## wurtzite gallium mononitride (P6₃mc, hexagonal), Mn_Ga–Liᵢ pair, charge +1, spin 2, about C1 symmetry, nucleus: Ga with 4 N at 1.89 to 2.01 Å and 1 Li at 2.33 Å, 3.4 Å from the atom with the most spin
DD-PBE0 on HSE06 geometries results
nuclear quadrupole coupling constant (NQCC) of gallium-69: -23.9 MHz
spin-up minus spin-down electron count in the atom's Voronoi cell: 0.009 electrons

## beta-gallium sesquioxide (C2/m, monoclinic), Hf_Ga–Oᵢ pair, charge 0, spin 1/2, on the Ga site with 6 O at a mean 2.00 Å, about C1 symmetry, nucleus: Ga with 5 O at 1.86 to 2.00 Å, 2.0 Å from the atom with the most spin
DD-PBE0 on HSE06 geometries results
remark: this charge is never the stable one
nuclear quadrupole coupling constant (NQCC) of gallium-69: 21.4 MHz
spin-up minus spin-down electron count in the atom's Voronoi cell: -0.010 electrons